Computed values

Compound, Symmetry, Case, Functional, Remark, Result
Pt3AuZn4, P4/mmm, -, BEEF-vdW, -, density of states N(E) averaged over approximately EF ± 0.2 eV 0.247 states/eV per atom
SrZn3Ga, I4mm, -, MS2, -, density of states N(E) averaged over approximately EF ± 0.2 eV 0.442 states/eV per atom
V2GaC MAX phase, -, uniaxially strained by +1% along [1-100], PBEsol, -, density of states N(E) averaged over approximately EF ± 0.2 eV 0.560 states/eV per atom; strain energy Es 1.065 meV per atom; stress along the uniaxial loading direction (positive for tension) 3.009 GPa
ScPd6Sb, P4/mmm, "biaxial ε∥ = +2.4%, (100) plane", v2-sregTM, -, density of states N(E) averaged over approximately EF ± 0.2 eV 0.370 states/eV per atom
CoPd5, Cmmm, P = 5 GPa, PBEsol, -, density of states N(E) averaged over approximately EF ± 0.2 eV 1.388 states/eV per atom; spin polarisation in the vicinity of the Fermi level -52.17 %; largest on-site spin moment 2.084 Bohr magnetons
W2Ti3C5, R-3m, -, r2SCAN, -, density of states N(E) averaged over approximately EF ± 0.2 eV 0.276 states/eV per atom
SrCaMg2Ag4, Pmm2, "biaxial ε∥ = +1.2%, (010) plane", r2SCAN+rVV10, -, density of states N(E) averaged over approximately EF ± 0.2 eV 0.444 states/eV per atom
WRu5Al4, P4/mmm, -, HSE06, -, density of states N(E) averaged over approximately EF ± 0.2 eV 0.390 states/eV per atom
MgY2Cu2, P4/mbm, -, AM05, -, density of states N(E) averaged over approximately EF ± 0.2 eV 1.057 states/eV per atom
CoRu2Sb, Fm-3m, "biaxial ε∥ = +3%, (111) plane", WC, -, density of states N(E) averaged over approximately EF ± 0.2 eV 1.024 states/eV per atom; mean Fermi velocity ⟨vF⟩ 2.143 10⁵ m/s; spin polarisation in the vicinity of the Fermi level -36.92 %; largest on-site spin moment 1.836 Bohr magnetons
Y3Ni2MnAl3, P-62m, "biaxial ε∥ = -0.75%, (0001) plane", PBEsol, -, density of states N(E) averaged over approximately EF ± 0.2 eV 0.734 states/eV per atom; spin polarisation in the vicinity of the Fermi level 12.77 %; largest on-site spin moment 2.572 Bohr magnetons; strain energy Es 0.666 meV per atom; direction-averaged in-plane stress σip (positive for tension) -0.826 GPa
Co2PtNi, Amm2, "biaxial ε∥ = -4.5%, (100) plane", r2SCAN, "doubtful: the average over energy may be far from the value at the Fermi level itself, and can even change the other way", density of states N(E) averaged over approximately EF ± 0.2 eV 0.799 states/eV per atom; spin polarisation in the vicinity of the Fermi level -67.99 %
Rh4Cu2In2BC, I4/mmm, +4.5% [110]/[001] shear strain, AM05, -, density of states N(E) averaged over approximately EF ± 0.2 eV 0.331 states/eV per atom
TaCoNi2, P4/mmm, -, AM05, -, density of states N(E) averaged over approximately EF ± 0.2 eV 0.235 states/eV per atom; mean Fermi velocity ⟨vF⟩ 3.036 10⁵ m/s
CaPtSb2, P4/nmm, -, BLYP, -, density of states N(E) averaged over approximately EF ± 0.2 eV 0.421 states/eV per atom
NbIrCo2, Amm2, -1% uniaxial strain along [010], optB88-vdW, -, density of states N(E) averaged over approximately EF ± 0.2 eV 0.821 states/eV per atom